Computed values

Al2Cu (I4/mmm, no. 139) was studied in RPA@r2SCAN, where its formation energy equals -0.08 eV/atom. Experiment gives Al2Cu (I4/mcm) a formation enthalpy of -9.75 kcal/mol (298 K).
Within MACE-MPA-0+D3(BJ) (machine-learned potential), LaZrNO2 (Imma) is found to have a formation energy of -2.91 eV/atom.
PtV2Te6 (C2/m, no. 12) was studied in rev-vdW-DF2, where its formation energy equals -0.33 eV/atom.
Within GGA-PBEsol, BaHgZn2 (R3m, no. 160) is found to have a formation energy of -0.25 eV/atom.